Relaxed structures from a DFT study of Hdmap adsorbed on Al/Cu-terminated θ-CuAl2(101)

They can include metastable forms and reference structures, such as a clean host or a free molecule. Learned potentials proposed many of the starting structures, and made any amorphous part.

A slab (Al48C5Cu24H13NO), relaxed in rev-vdW-DF2 with the first 30 atoms held:
92
Lattice="12.0884 0 0 -3.0221 11.6434 0 0 0 25" pbc="T T F"
Al 3.979 2.763 6
Al 10.023 2.763 6
Al 0.957 6.644 6
Al 7.001 6.644 6
Al -2.065 10.525 6
Al 3.979 10.525 6
Cu 0 1.254 6.348
Cu 6.044 1.254 6.348
Cu 3.022 5.135 6.348
Cu 9.066 5.135 6.348
Cu 0 9.016 6.348
Cu 6.044 9.016 6.348
Al 0.957 3.626 6.696
Al 7.001 3.626 6.696
Al 3.979 7.507 6.696
Al 10.023 7.507 6.696
Al 0.957 11.388 6.696
Al 7.001 11.388 6.696
Al 2.065 1.235 7.896
Al 8.11 1.235 7.896
Al -0.957 5.116 7.896
Al 5.088 5.116 7.896
Al 2.065 8.997 7.896
Al 8.11 8.997 7.896
Cu 3.022 3.607 8.244
Cu 9.066 3.607 8.244
Cu 0 7.488 8.244
Cu 6.044 7.488 8.244
Cu 3.022 11.369 8.244
Cu 9.066 11.369 8.244
Al 5.083 2.08 8.6
Al 11.106 2.082 8.587
Al 2.056 5.968 8.588
Al 8.093 5.971 8.584
Al -0.968 9.848 8.586
Al 5.065 9.84 8.583
Al 7.012 11.321 9.734
Al 0.964 3.57 9.753
Al 7.021 3.58 9.768
Al 3.999 7.444 9.768
Al 10.04 7.444 9.758
Al 0.975 11.327 9.759
Cu 3.014 2.046 10.14
Cu -0.001 5.922 10.139
Cu 6.029 5.922 10.135
Cu 3.012 9.803 10.15
Cu 9.058 9.796 10.144
Cu 9.037 2.074 10.203
Al 1.011 0.467 10.492
Al 7.011 0.514 10.544
Al 4.002 4.379 10.497
Al 10.04 4.402 10.477
Al 0.977 8.235 10.501
Al 7.012 8.251 10.501
Al 5.085 2.034 11.595
Al 11.14 1.975 11.555
Al 8.055 5.885 11.636
Al -1.001 9.745 11.646
Al 5.054 9.755 11.621
Al 2.026 5.86 11.654
Cu 3.074 0.431 12.038
Cu 9.11 0.425 11.984
Cu 0.001 4.303 12.046
Cu 6.112 4.29 12.017
Cu 3.063 8.17 12.039
Cu 9.087 8.184 12.036
Al 1.695 2.539 12.321
Al -1.341 6.406 12.326
Al 1.62 10.212 12.323
Al 7.707 10.279 12.33
Al 4.704 6.365 12.352
Al 7.828 2.615 12.667
H 9.99 3.992 13.405
O 9.214 3.511 13.827
H 5.708 0.689 14.242
H 4.286 11.537 14.276
N 7.33 1.965 14.709
C 6.671 0.641 14.77
H 5.473 2.961 14.826
H 11.342 2.172 14.945
H 9.188 1.042 14.962
C 9.432 3.161 15.224
H 6.864 3.983 15.222
C 6.444 2.975 15.337
C 8.633 1.882 15.412
H -0.624 3.902 15.357
C 10.9 2.979 15.549
H 6.495 0.349 15.82
H 9.012 3.984 15.827
H 6.306 2.743 16.408
H 8.479 1.675 16.487
H 11.008 2.724 16.615

A slab (Al48C5Cu24H13NO), relaxed in rev-vdW-DF2 with the first 30 atoms held:
92
Lattice="12.0884 0 0 -3.0221 11.6434 0 0 0 25" pbc="T T F"
Al 3.979 2.763 6
Al 10.023 2.763 6
Al 0.957 6.644 6
Al 7.001 6.644 6
Al -2.065 10.525 6
Al 3.979 10.525 6
Cu 0 1.254 6.348
Cu 6.044 1.254 6.348
Cu 3.022 5.135 6.348
Cu 9.066 5.135 6.348
Cu 0 9.016 6.348
Cu 6.044 9.016 6.348
Al 0.957 3.626 6.696
Al 7.001 3.626 6.696
Al 3.979 7.507 6.696
Al 10.023 7.507 6.696
Al 0.957 11.388 6.696
Al 7.001 11.388 6.696
Al 2.065 1.235 7.896
Al 8.11 1.235 7.896
Al -0.957 5.116 7.896
Al 5.088 5.116 7.896
Al 2.065 8.997 7.896
Al 8.11 8.997 7.896
Cu 3.022 3.607 8.244
Cu 9.066 3.607 8.244
Cu 0 7.488 8.244
Cu 6.044 7.488 8.244
Cu 3.022 11.369 8.244
Cu 9.066 11.369 8.244
Al 5.062 2.082 8.587
Al 11.127 2.08 8.601
Al 2.048 5.971 8.584
Al 8.1 5.968 8.588
Al -0.98 9.839 8.582
Al 5.076 9.848 8.585
Al 0.968 11.319 9.732
Al 0.977 3.58 9.769
Al 7.008 3.569 9.753
Al 3.996 7.443 9.758
Al 10.043 7.443 9.768
Al 7.019 11.326 9.758
Cu 9.058 2.045 10.14
Cu -0.015 5.921 10.136
Cu 6.043 5.921 10.139
Cu 3.015 9.796 10.144
Cu 9.055 9.802 10.15
Cu 2.993 2.073 10.203
Al 0.967 0.513 10.543
Al 7.056 0.466 10.492
Al 3.996 4.4 10.477
Al 10.047 4.378 10.498
Al 0.97 8.249 10.5
Al 7.021 8.233 10.5
Al 5.096 1.974 11.555
Al 11.129 2.032 11.596
Al 2.011 5.884 11.635
Al 5.043 9.744 11.646
Al -0.989 9.752 11.617
Al 8.07 5.859 11.654
Cu 3.068 0.421 11.98
Cu 9.118 0.43 12.038
Cu 0.068 4.289 12.018
Cu 6.045 4.302 12.046
Cu 3.043 8.183 12.036
Cu 9.108 8.169 12.039
Al 7.739 2.537 12.321
Al 4.703 6.404 12.327
Al 7.663 10.21 12.322
Al 1.664 10.276 12.33
Al -1.34 6.364 12.352
Al 1.778 2.605 12.663
H 3.933 3.99 13.399
O 3.16 3.505 13.822
H 11.777 0.638 14.231
H -1.721 11.512 14.268
N 1.289 1.939 14.704
C 0.65 0.605 14.761
H -0.585 2.904 14.823
H 3.159 1.04 14.959
H 5.298 2.195 14.951
C 3.376 3.161 15.22
H 0.789 3.948 15.222
C 0.386 2.933 15.334
C 2.592 1.873 15.408
H 5.399 3.927 15.358
C 4.845 2.998 15.551
H 0.475 0.309 15.81
H 2.943 3.981 15.819
H 0.252 2.696 16.404
H 2.44 1.664 16.483
H 4.952 2.748 16.618

A slab (Al48C5Cu24H13NO), relaxed in rev-vdW-DF2 with the first 30 atoms held:
92
Lattice="12.0884 0 0 -3.0221 11.6434 0 0 0 25" pbc="T T F"
Al 3.979 2.763 6
Al 10.023 2.763 6
Al 0.957 6.644 6
Al 7.001 6.644 6
Al -2.065 10.525 6
Al 3.979 10.525 6
Cu 0 1.254 6.348
Cu 6.044 1.254 6.348
Cu 3.022 5.135 6.348
Cu 9.066 5.135 6.348
Cu 0 9.016 6.348
Cu 6.044 9.016 6.348
Al 0.957 3.626 6.696
Al 7.001 3.626 6.696
Al 3.979 7.507 6.696
Al 10.023 7.507 6.696
Al 0.957 11.388 6.696
Al 7.001 11.388 6.696
Al 2.065 1.235 7.896
Al 8.11 1.235 7.896
Al -0.957 5.116 7.896
Al 5.088 5.116 7.896
Al 2.065 8.997 7.896
Al 8.11 8.997 7.896
Cu 3.022 3.607 8.244
Cu 9.066 3.607 8.244
Cu 0 7.488 8.244
Cu 6.044 7.488 8.244
Cu 3.022 11.369 8.244
Cu 9.066 11.369 8.244
Al 5.062 2.082 8.586
Al 11.127 2.08 8.602
Al 2.047 5.97 8.584
Al 8.1 5.968 8.588
Al -0.981 9.838 8.582
Al 5.077 9.848 8.585
Al 0.969 11.318 9.726
Al 0.974 3.583 9.768
Al 7.008 3.57 9.756
Al 3.995 7.443 9.754
Al 10.043 7.444 9.767
Al 7.019 11.327 9.759
Cu 9.058 2.047 10.144
Cu -0.016 5.922 10.136
Cu 6.045 5.921 10.139
Cu 3.016 9.795 10.142
Cu 9.055 9.802 10.149
Cu 2.989 2.075 10.202
Al 0.963 0.515 10.544
Al 7.058 0.464 10.493
Al 3.997 4.406 10.471
Al 10.046 4.38 10.498
Al 7.021 8.237 10.502
Al 0.967 8.251 10.5
Al 5.096 1.97 11.544
Al 11.128 2.035 11.604
Al 2.01 5.887 11.636
Al 5.044 9.745 11.649
Al -0.99 9.754 11.62
Al 8.068 5.859 11.656
Cu 3.071 0.418 11.969
Cu 9.116 0.432 12.038
Cu 0.063 4.293 12.021
Cu 6.04 4.3 12.05
Cu 3.044 8.183 12.034
Cu 9.106 8.171 12.039
Al 7.731 2.534 12.331
Al 4.713 6.416 12.319
Al 7.669 10.219 12.325
Al 1.666 10.274 12.326
Al -1.343 6.367 12.353
Al 1.787 2.628 12.645
H 3.892 4.019 13.282
O 3.162 3.545 13.796
H -1.927 11.557 14.18
H 11.692 0.884 14.341
H 4.684 2.36 14.559
N 1.402 1.95 14.669
C 0.603 0.707 14.76
H 3.104 0.753 14.793
C 3.745 2.818 14.921
H -0.312 3.147 14.964
C 2.749 1.693 15.246
H 1.221 3.981 15.29
C 0.689 3.029 15.399
H 4.761 4.551 15.706
H 0.505 0.391 15.814
C 4.056 3.781 16.051
H 2.666 1.548 16.338
H 3.152 4.277 16.429
H 0.603 2.765 16.468
H 4.529 3.233 16.88

A slab (Al48C5Cu24H13NO), relaxed in rev-vdW-DF2 with the first 30 atoms held:
92
Lattice="12.0884 0 0 -3.0221 11.6434 0 0 0 25" pbc="T T F"
Al 3.979 2.763 6
Al 10.023 2.763 6
Al 0.957 6.644 6
Al 7.001 6.644 6
Al -2.065 10.525 6
Al 3.979 10.525 6
Cu 0 1.254 6.348
Cu 6.044 1.254 6.348
Cu 3.022 5.135 6.348
Cu 9.066 5.135 6.348
Cu 0 9.016 6.348
Cu 6.044 9.016 6.348
Al 0.957 3.626 6.696
Al 7.001 3.626 6.696
Al 3.979 7.507 6.696
Al 10.023 7.507 6.696
Al 0.957 11.388 6.696
Al 7.001 11.388 6.696
Al 2.065 1.235 7.896
Al 8.11 1.235 7.896
Al -0.957 5.116 7.896
Al 5.088 5.116 7.896
Al 2.065 8.997 7.896
Al 8.11 8.997 7.896
Cu 3.022 3.607 8.244
Cu 9.066 3.607 8.244
Cu 0 7.488 8.244
Cu 6.044 7.488 8.244
Cu 3.022 11.369 8.244
Cu 9.066 11.369 8.244
Al 5.076 2.085 8.586
Al 11.109 2.075 8.581
Al 2.04 5.963 8.586
Al 8.107 5.964 8.599
Al 5.076 9.848 8.59
Al -0.976 9.851 8.584
Al 0.968 3.556 9.728
Al 7.017 3.563 9.757
Al 3.985 7.45 9.758
Al 10.046 7.465 9.775
Al 0.973 11.325 9.755
Al 7.019 11.326 9.768
Cu 3.017 2.033 10.144
Cu 9.055 2.041 10.148
Cu 6.034 5.928 10.141
Cu 3.019 9.8 10.142
Cu 9.047 9.805 10.136
Cu -0.031 5.954 10.195
Al 0.974 0.486 10.497
Al 7.022 0.477 10.507
Al 4.032 4.346 10.493
Al 10.039 4.39 10.544
Al 0.967 8.284 10.476
Al 7.016 8.265 10.499
Al 5.048 1.986 11.65
Al 11.105 1.988 11.609
Al 2.072 5.846 11.551
Al 8.107 5.909 11.576
Al -1.015 9.766 11.638
Al 5.039 9.742 11.661
Cu 3.046 0.421 12.036
Cu 9.106 0.411 12.04
Cu 0.048 4.309 11.973
Cu 6.092 4.314 12.037
Cu 9.119 8.178 12.018
Cu 3.01 8.172 12.052
Al 1.667 2.518 12.323
Al 7.688 2.479 12.33
Al 4.706 6.411 12.33
Al 1.68 10.286 12.325
Al 7.719 10.247 12.356
Al -1.311 6.46 12.667
H 0.913 7.664 13.289
O 0.086 7.375 13.793
H 9.789 3.783 14.2
H 8.163 5.498 14.472
H -0.609 4.038 14.684
H 0.906 5.745 14.802
N 10.245 5.773 14.756
C 10.44 4.312 14.909
H 8.647 7.163 14.893
C 0.425 6.712 15.046
C 8.84 6.1 15.095
H 2.299 7.746 15.337
C -0.937 6.51 15.678
H 10.184 4.003 15.939
H -1.374 7.504 15.861
C 1.353 7.577 15.873
H 0.892 8.553 16.083
H 8.645 5.872 16.158
H -0.857 5.978 16.642
H 1.583 7.076 16.825

A slab (Al48C5Cu24H13NO), relaxed in rev-vdW-DF2 with the first 30 atoms held:
92
Lattice="12.0884 0 0 -3.0221 11.6434 0 0 0 25" pbc="T T F"
Al 3.979 2.763 6
Al 10.023 2.763 6
Al 0.957 6.644 6
Al 7.001 6.644 6
Al -2.065 10.525 6
Al 3.979 10.525 6
Cu 0 1.254 6.348
Cu 6.044 1.254 6.348
Cu 3.022 5.135 6.348
Cu 9.066 5.135 6.348
Cu 0 9.016 6.348
Cu 6.044 9.016 6.348
Al 0.957 3.626 6.696
Al 7.001 3.626 6.696
Al 3.979 7.507 6.696
Al 10.023 7.507 6.696
Al 0.957 11.388 6.696
Al 7.001 11.388 6.696
Al 2.065 1.235 7.896
Al 8.11 1.235 7.896
Al -0.957 5.116 7.896
Al 5.088 5.116 7.896
Al 2.065 8.997 7.896
Al 8.11 8.997 7.896
Cu 3.022 3.607 8.244
Cu 9.066 3.607 8.244
Cu 0 7.488 8.244
Cu 6.044 7.488 8.244
Cu 3.022 11.369 8.244
Cu 9.066 11.369 8.244
Al 5.057 2.08 8.594
Al 11.12 2.076 8.607
Al 2.055 5.971 8.587
Al 8.093 5.961 8.585
Al -0.983 9.837 8.576
Al 5.067 9.845 8.585
Al 0.963 3.591 9.733
Al 0.972 11.315 9.722
Al 7.012 3.561 9.755
Al 3.996 7.447 9.76
Al 10.034 7.445 9.751
Al 7.006 11.327 9.755
Cu -0.016 5.931 10.126
Cu 6.036 5.918 10.142
Cu 3.01 9.796 10.146
Cu 9.053 2.041 10.151
Cu 2.981 2.068 10.199
Cu 9.047 9.804 10.15
Al 0.949 0.496 10.515
Al 7.032 0.473 10.501
Al 3.993 4.386 10.503
Al 10.026 4.387 10.489
Al 0.979 8.238 10.499
Al 7.008 8.238 10.496
Al 5.074 1.986 11.583
Al -0.988 9.731 11.602
Al 11.078 2.023 11.654
Al 2.01 5.859 11.653
Al 8.066 5.872 11.652
Al 5.028 9.744 11.65
Cu 3.068 0.394 11.956
Cu 9.097 0.423 12.048
Cu 0.015 4.318 11.983
Cu 6.073 4.301 12.031
Cu 3.038 8.171 12.037
Cu 9.091 8.176 12.027
Al 7.711 2.508 12.346
Al -1.348 6.396 12.336
Al 4.695 6.397 12.332
Al 7.654 10.223 12.307
Al 1.659 10.256 12.333
Al 1.6 2.506 12.427
H 0.746 0.128 13.73
H 4.024 2.483 14.322
H 3.31 4.122 14.287
N 1.907 2.547 14.55
H 10.866 0.453 14.688
H 0.998 4.453 14.717
C 0.73 0.272 14.833
C 3.258 3.134 14.766
H 2.811 0.686 14.901
H -0.095 3.07 15.044
O 11.577 0.872 15.216
C 1.883 1.198 15.201
C 0.915 3.462 15.183
H 9.176 9.884 15.247
H -1.148 10.092 15.177
C -2.088 10.563 15.508
H 3.453 3.245 15.846
H 1.909 1.348 16.297
H 1.135 3.54 16.262
H -2.066 10.681 16.602
